Calculated properties

* gold deposited at 0.2 monolayers per second on the (100) surface of palladium held at 365 K and +2% strain: GGA-PBE terrace barrier 0.633 eV, descent barrier 0.529 eV
* Pd/Pd(100) at 400 K and 0.2 ML/s: VASP (PBE) terrace barrier 0.737 eV, descent barrier 0.901 eV, log10 of the islands per cm² 12.82, seed left bare at 1 ML 30.4 %, atoms swapped into the seed 0.0 %
* Rh/Rh(100) at 680 K and 3 ML/s: VASP (PBE) terrace barrier 0.800 eV, descent barrier 1.03 eV, log10 of the islands per cm² 12.37, seed left bare at 1 ML 26.1 %, atoms swapped into the seed 0.0 %
* Cu/Rh(100) system at a growth temperature of 320 K and a deposition flux of 0.003 monolayers/s: VASP (PBE) terrace barrier 0.561 eV, descent barrier 0.402 eV, log10 of the islands per cm² 12.41, seed left bare at 1 ML 7.80 %, atoms swapped into the seed 0.0 %